B2GP-PLYP-D3(BJ)//ωB97X-D3(BJ) predicts that the gas-phase EI fragmentation InOI + e⁻ → [InO]⁺ (ion–neutral complex) + I + 2e⁻ (remark: not checked against measurements) has a thermochemical threshold at 0 K of 11.20 eV.